Computed values

ordered Ga₀.₇₅Al₀.₂₅Sb (space group No. 6), nickel substitutional on aluminum, 1/4 substitution; GGA-PBEsol (remark: doubtful); substitutional energy 1.12 eV
Pb₂SnSe₃ (space group No. 10), sulfur substitutional on selenium (site 3 of 4), 1/12 substitution; GGA-PBEsol; substitutional energy 0.00 eV
ζ-Fe2N-type W₂C, chromium substitutional on tungsten, 1/16 substitution; TM (remark: doubtful: it includes the strain energy of another functional's geometry); substitutional energy 0.11 eV
pyrochlore Ca₂Nb₂O₇, yttrium substitutional on calcium, 1/8 substitution; HSE (remark: doubtful: it includes the strain energy of another functional's geometry); substitutional energy -1.20 eV
Nb4CuSi (space group P4/mcc), Pt substituting for Cu, 1 in 4; GGA-PBEsol; substitutional energy -1.37 eV
Ca₂InGaN₂ (space group No. 99), aluminum substitutional on gallium, 1/4 substitution; GGA-PBEsol; substitutional energy -0.19 eV
Heusler VNi₂Al, zinc substitutional on aluminum, 1/8 substitution; GGA-PBEsol; substitutional energy 0.82 eV
Y4ScSe4 (space group I4/m), La substituting for Y, 1 in 16; r²SCAN; substitutional energy -0.17 eV